Calculated properties

[WC] TaVH [No. 8], Ta-site Nb (3-fold site), 12.5% Nb: density of states within about 0.4 eV of the Fermi energy = 0.612 states/eV per atom
[r2SCAN+rVV10] TiMoAl6 [C2/m]: density of states within about 0.4 eV of the Fermi energy = 0.251 states/eV per atom